Calculated properties

rutile GeO2 (P42/mnm), point defect Hg_Ge, charge 0, spin 1, about D2h symmetry, nucleus: Ge with 6 O at 1.84 to 1.93 Å, 2.95 Å from the atom with the most spin, mean of 2 alike; DD-PBE0 on HSE06 geometries; germanium-73 quadrupole coupling constant (QCC) -28.0 MHz; N↑ − N↓ in the atom's Voronoi cell -0.003 electrons